First-principles data

crystal & case & theory & remark & result \\
\hline
aminated monoclinic HfO2(001) with 3.8 × 10¹⁴ cm⁻² bridging NH2 and 3.8 × 10¹⁴ cm⁻² bridging OH & reaction SiMe3(NMe2) → SiMe3* + NMe2* (SiMe3(NMe2) = (dimethylamino)trimethylsilane), at a gas pressure of 10 Pa, in a 1.06 nm² simulation cell & transition-state theory on optB88-vdW//r2SCAN+rVV10 & r2SCAN+rVV10 missed its lab check on sticking probabilities; the slab has a lower form; with estimated vibrations & log k (base 10, k in s⁻¹) for the surface reaction from the adsorbed state at 250 °C 0.2 \\
amorphous phase of InGaZnO4 (3 K/ps quench) & O atom (of a hydroxyl; neighbours Zn at 1.94 Å (which has 4 O), In at 2.11 Å (5 O); H at 0.990 Å; 0.99 Å from the defect) at interstitial H (charge +1; as a hydroxyl; nearest metals Zn at 2.5 Å, In at 2.6 Å, Ga at 2.9 Å, Zn at 2.9 Å and Zn at 3.1 Å), smeared by 1 eV, energy axis anchored to the peak position measured for ZnO & r2SCAN with a full core hole & such values missed their lab check; a learned potential made the glass; includes a lasting rearrangement of the glass & leading-edge position of the O K-edge XAS at σ_abs = 0.25 Mb 532.85 eV; center of gravity of the O K-edge absorption from 528 to 548 eV 539.61 eV; O K-edge XANES peak energy (peak 1 of 2) 538.8 eV; energy of the 2nd of 2 peaks in the O K-edge XANES 541.0 eV \\